Simulation summary

| Compound | Symmetry | Case | Method | Remark | Surface energy γ [J/m2] |
|---|---|---|---|---|---|
| Heusler FeCo2Ge | - | (3 3 1) face | r2SCAN meta-GGA | - | 2.23 |
| KHTe2O6F2 | P1 | (0 0 1) face | r2SCAN+rVV10 | may be polar | 0.43 |
| AgSO3 | P321 | (10-10) face | r2SCAN+rVV10 | - | 0.43 |
| rhombohedral AlPrO3 | - | (11-20) face | r2SCAN meta-GGA | - | 1.57 |
| In2GaBAs4 | I-4 | (100) surface | r2SCAN meta-GGA | - | 0.88 |
| Ba3NTe | Pm-3m | (211) surface | r2SCAN meta-GGA | - | 0.17 |
| cubic Laves phase Co2Nb | - | (2 1 0) face | r2SCAN meta-GGA | - | 2.83 |
| Sn5Al3Ir8Ta8Li3 | Pmm2 | (0 0 1) face | r2SCAN meta-GGA | may be polar | 2.44 |
| Cu4NiGe | P-3m1 | (0001) face, non-spin-polarized | r2SCAN meta-GGA | - | 1.36 |
| Pd13Mg3Si2 | P4/mmm | (1 1 3) face | DFT (PBEsol) | - | 1.65 |
| Ge11RuSi12O48 | C2 | (1 1 1) face | r2SCAN meta-GGA | - | 0.99 |
| Al2Rh3S | I4/mmm | (0 0 1) face | r2SCAN meta-GGA | - | 0.07 |
| ReNb2 | P-3m1 | (01-11) face | r2SCAN meta-GGA | - | 2.74 |
| Tc4Cr4Mo4Si23 | P1 | (4 -2 1) face, non-spin-polarized | r2SCAN meta-GGA | may be polar | 2.06 |
| Au7Cu11Si2 | C2/m | (0 0 1) face | r2SCAN meta-GGA | - | 1.26 |
| Hf2S | P63/mmc | (10-11) face | r2SCAN+rVV10 | - | 1.83 |
| BeCN2 | Pna21 | (120) surface | r2SCAN meta-GGA | - | 1.57 |
| Pb2AlHf4N2 | P63/mmc | (0001) face | r2SCAN+rVV10 | - | 0.26 |
| Cu2NiSr3 | Cmcm | (0 1 0) face, non-spin-polarized | DFT (PBEsol) | - | 0.36 |
| KMg3AlGe3O10(OH)F | P1 | (001) surface | r2SCAN meta-GGA | - | 0.26 |
| WTa3Si2 | Fmm2 | (1 3 0) face | r2SCAN meta-GGA | - | 2.73 |
| Cs2SrMgF6 | Pm-3m | (310) surface | r2SCAN+rVV10 | - | 0.56 |
| Ni2WVB2 | Pmn21 | (0 0 1) face, non-spin-polarized | r2SCAN meta-GGA | - | 3.48 |
| Hf2Pb3O10 | P21/c | (4 0 -1) face | r2SCAN meta-GGA | perhaps lowered by a distortion | 1.22 |
| Be3B2O3N2 | R3m | (11-20) face | r2SCAN meta-GGA | - | 1.95 |
| Ni2MgSi2 | I4/mmm | (1 0 5) face, non-spin-polarized | r2SCAN meta-GGA | - | 1.37 |
| W2La2O9 | Pbcn | (2 1 1) face | r2SCAN meta-GGA | perhaps lowered by a distortion | 0.86 |
| AlCuCa | Imma | (1 0 1) face | r2SCAN meta-GGA | - | 0.92 |
| Co2ZnN2 | P-3m1 | (01-11) face, non-spin-polarized | r2SCAN meta-GGA | perhaps lowered by a distortion | 2.54 |
| ScCuS2 | P3m1 | (01-12) face | r2SCAN+rVV10 | - | 0.72 |
| TiGe2O6 | P42/mnm | (2 1 1) face | r2SCAN meta-GGA | - | 1.03 |
| ZnBiO2F | P4mm | (1 0 1) face | r2SCAN+rVV10 | - | 0.87 |